Computed values

[ωB97M(2)//PBE0-D3(BJ)] gas-phase reaction YCl2(OiPr) → YCl2 + OiPr (remark: not checked against measurements): bond dissociation enthalpy at 298 K = 495.7 kJ/mol
[harmonic transition-state theory on rev-vdW-DF2] the reaction CH3O* → HCHO* + H* on Si-terminated MnP-type RhSi(011) (axes b < a < c) (remark: this method missed its lab check on barriers): log10 of the forward rate constant in s⁻¹ (200 °C) = 0.4, log10 of the forward rate constant in s⁻¹ (300 °C) = 2.4, log10 of the forward rate constant in s⁻¹ (400 °C) = 3.8, log10 of the backward rate constant in s⁻¹ (300 °C, per site at unit coverages) = 8.1
[DD-PBE0 on HSE06 geometries] rutile SnO2 in P4_2/mnm, Mg-for-Sn substitution (Mg_{Sn}), charge -1, spin 1/2, about Cs symmetry, nucleus: Mg with 6 O at 2.02 to 2.20 Å, part of the defect, 2.2 Å from the atom with the most spin (remark: the isotropic part lacks core polarization): isotropic ²⁵Mg hyperfine coupling a = 1.51 MHz, axial ²⁵Mg hyperfine coupling b (A∥ = a + 2b) = -0.25 MHz
[r²SCAN] H_i point defect near the interface of a-HfO2 on a-InGaZn4O7, 3.9 Å from interface 2 in a-InGaZn4O7, bonded to 1 O for q = +1 and to 2 Zn for q = -1 (remark: one site in one model; shallow levels aren't counted): stable charge across the gap of amorphous InGaZn4O7 = 1 e